First-principles data

- Ta3Sn(111) slab (space group Pm-3n): r2SCAN surface energy γ 2.1 J/m2
- CuGeAsSe (space group Pca21): HSE06 calculated minimum direct energy gap 0.70 eV, bandgap calculated with spin–orbit coupling (SOC) 0.64 eV